r2SCAN gives a Ga atom (bonded to 6 O; 2.75 Å from the defect) at interstitial H (charge -1; as H on metal; nearest metals In at 1.8 Å, In at 1.8 Å, Ga at 2.7 Å, Ga at 3.1 Å and In at 3.2 Å) in glassy InGaZnO4 (remark: not checked against measurements; a learned potential made the glass; usually not the lowest form at this charge; without the cell's charged background, about 0.2 eV higher per unit of positive charge; with the core hole its sign may differ) an initial-state Ga 1s binding-energy shift (relative to its element's mean in the defect-free film) of -0.18 eV and an initial-state Ga 1s binding-energy shift (relative to the same atom without the defect) of 0.27 eV.
r2SCAN predicts that a Ga atom (bonded to 4 O; 3.81 Å from the defect) at an O vacancy holding one H (charge +1; as H on metal; the missing O was bonded to 3 Ga; nearest metals Ga at 1.8 Å, Ga at 1.8 Å, Ga at 2.6 Å, Ga at 3.1 Å and Ga at 3.4 Å) in amorphous Ga2O3 (remark: not checked against measurements; a learned potential made the glass; without the cell's charged background, about 0.2 eV higher per unit of positive charge; with the core hole its sign may differ) has an initial-state Ga 1s binding-energy shift (relative to its element's mean in the defect-free film) of 0.15 eV and an initial-state Ga 1s binding-energy shift (relative to the same atom without the defect) of 0.05 eV.